{"formula": "Ni6InSb", "sg": "P4/mmm", "xc": "PET-OMat-S (machine-learned potential)", "formation enthalpy [eV atom⁻¹]": -0.12}
{"formula": "ScInAl2N4", "sg": "P3m1", "xc": "PET-OMat-S (machine-learned potential)", "min. optical phonon freq. at Γ (imag. as negative) [cm^-1]": 89.34}
{"formula": "Ir3Si4", "sg": "R-3m", "xc": "MACE-MPA-0 (machine-learned potential)", "compression modulus [GPa]": 200}
{"formula": "monoclinic HfZr2TiN4", "sg": "C2", "xc": "r2SCAN meta-GGA", "density [g/cm^3]": 8.478, "mean distance to the closest neighbouring atom [Å]": 2.213, "length of lattice vector a [Å]": 6.368, "b [Å]": 12.71, "c [Å]": 5.508, "conventional unit cell angle β [degrees]": 125.3}
{"formula": "monoclinic Hf4Se5S3", "sg": "Pm", "case": "Pm-ordered, unlike-pair fraction 54%", "xc": "HSE06+D3", "volume [Å³ per atom]": 24.9}
{"formula": "tetragonal CrVNbN3", "sg": "I4mm", "case": "using the CrTiNbN3 cell parameters", "xc": "GGA-PBEsol", "remark": "doubtful", "mean distance to the closest neighbouring atom [Å]": 2.018, "⟨dNN⟩ (V site, 6-fold coordination) [Å]": 2.118}
{"formula": "cubic Cs2PoI6", "sg": "Fm-3m", "case": "(110) in-plane biaxial strain of +1.5%", "xc": "GGA-PBEsol", "one-third of the trace of the high-frequency dielectric tensor": 5.310, "polarization-averaged long-wavelength refractive index": 2.304}
{"formula": "tetragonal TiMoCN", "sg": "P4/mmm", "xc": "optB88-vdW", "volume [Å³ per atom]": 10.2}